A15 Nb3Pt
functional: LAK
density of states within about 0.4 eV of the Fermi energy: 1.041 states/eV per atom

Zr3Sb4 (space group I4/mmm), Hf atom occupying a Zr lattice site (14-fold site), 1 of 15 replaced
functional: hybrid DFT (HSE06)
density of states within about 0.4 eV of the Fermi energy: 0.395 states/eV per atom

SrLaIr (space group P21/m), Au substituting for Ir, 1 in 8
functional: vdW-DF-C09
density of states within about 0.4 eV of the Fermi energy: 0.620 states/eV per atom

A15 Mo3Si (space group Pm-3n), Pb substituting for Si, 1 in 8
functional: OFR2
density of states within about 0.4 eV of the Fermi energy: 0.504 states/eV per atom

IrIn6 (space group P4/mmm), Ni atom occupying an Ir lattice site, 1 of 4 replaced
functional: hybrid DFT (HSE06)
density of states within about 0.4 eV of the Fermi energy: 0.401 states/eV per atom

6R-TaSe2, Sn atom occupying a Se lattice site (site 4 of 4), doped with 25% tin
functional: rVV10
density of states within about 0.4 eV of the Fermi energy: 0.534 states/eV per atom

AgAl5 (space group P3m1)
functional: DFT (r2SCAN)
density of states within about 0.4 eV of the Fermi energy: 0.343 states/eV per atom

L12 Mn3Ge (space group Pm-3m), Cu substituting for Ge, 1 in 8
functional: DFT (r2SCAN)
density of states within about 0.4 eV of the Fermi energy: 0.774 states/eV per atom
spin polarisation in the vicinity of the Fermi level: -42.71 %
total spin moment ms of the cell: 77.93 Bohr magnetons
maximum atom-resolved spin moment: 3.363 Bohr magnetons

Zr2PdNi3In2 (space group P-4m2), Ti atom occupying a Zr lattice site, 1 of 8 replaced
functional: N12
density of states within about 0.4 eV of the Fermi energy: 0.716 states/eV per atom

SrAu8Ag3 (space group Cm), Zn atom occupying an Ag lattice site (next to 3 Ag, 12 Au and 1 Sr), 1 of 9 replaced
functional: optPBE-vdW
density of states within about 0.4 eV of the Fermi energy: 0.261 states/eV per atom

TiCo2NiSi2 (space group Pmn21)
functional: OFR2
density of states within about 0.4 eV of the Fermi energy: 0.754 states/eV per atom

Fe6Co (space group R-3m), neutral Fe vacancy (next to 8 Fe), 28-atom cell
functional: HSE03
density of states within about 0.4 eV of the Fermi energy: 0.416 states/eV per atom
spin polarisation in the vicinity of the Fermi level: -47.86 %
total spin moment ms of the cell: 71.52 Bohr magnetons
maximum atom-resolved spin moment: 3.104 Bohr magnetons

RhNi3Ge4 (space group Pm), neutral missing Rh atom, supercell of 32 atoms
functional: rev-vdW-DF2
density of states within about 0.4 eV of the Fermi energy: 0.339 states/eV per atom

TiPt3Te8 (space group P-3m1)
functional: rVV10
density of states within about 0.4 eV of the Fermi energy: 0.578 states/eV per atom

Co4GaSe8 (space group I-4m2), Te substituting for Se (4-fold site), 1 in 16
functional: hybrid DFT (HSE06)
density of states within about 0.4 eV of the Fermi energy: 0.298 states/eV per atom

Hf3ZrNb2V2N8 (space group P1)
functional: SOGGA
density of states within about 0.4 eV of the Fermi energy: 0.304 states/eV per atom
excess enthalpy over a mechanical mixture of Cm Hf2NbVN4 and Cm Zr2NbVN4: -1.551 meV/atom